Q: What does r²SCAN+rVV10 give for the (311) surface of GaAl3Sb4 [P-43m]?
A: The surface energy is 0.84 J m-2.

Task: estimate the r²SCAN+rVV10 result for an Ag₃Ge₃P₆SiSn(1 1 1) slab [Fmm2] (remark: may be polar).
Answer: surface energy 1.07 J m-2

Task: estimate the GGA-PBEsol result for the (100) surface of Ta5AlSb2 [I4/mcm].
Answer: surface energy 1.85 J m-2

Q: What does r²SCAN+rVV10 give for a GaS₄Sb(1 1 2) slab [I-4] (remark: perhaps lowered by a distortion)?
A: The surface energy is 0.44 J m-2.

Q: What does r²SCAN+rVV10 give for a CuGaHg₂Te₄(2 1 0) slab [Pmn2₁]?
A: The surface energy is 0.31 J m-2.

Q: What does r²SCAN give for the (111) surface of Nb5Si3 [I4/mcm]?
A: The surface energy is 2.69 J m-2.

Q: What does r²SCAN+rVV10 give for a Cs₂P₇Tl(3 1 -1) slab [Cc]?
A: The surface energy is 0.27 J m-2.

Q: What does r²SCAN give for a B₆Sc₂Ta(0001) slab [P6/mmm]?
A: The surface energy is 3.33 J m-2.

Task: estimate the r²SCAN+rVV10 result for an Au₂Cd₃(10-10) slab [P-3m1].
Answer: surface energy 1.01 J m-2

Task: estimate the r²SCAN+rVV10 result for the (011) surface of SnGeSeS [Pmc21].
Answer: surface energy 0.38 J m-2

Q: What does r²SCAN give for an Al₇B₂₄Ti₄(0001) slab [P6mm]?
A: The surface energy is 1.68 J m-2.

Q: What does r²SCAN give for a Be₃₁O₃₂Zn(2 1 1) slab [I-4m2]?
A: The surface energy is 2.36 J m-2.